First-principles data

r²SCAN predicts that La$_{6}$MgFe$_{2}$ [Immm] has a mean Bader charge (La) of 0.58 e, a mean Bader charge (Mg) of -0.88 e and a mean Bader charge (Fe) of -1.31 e. r2SCAN+rVV10 gives Sr$_{2}$ZnInN [P2$_{1}$/m] a mean Bader charge (Sr) of 1.38 e, a mean Bader charge (Zn) of -0.10 e, a mean Bader charge (In) of -0.85 e and a mean Bader charge (N) of -1.80 e.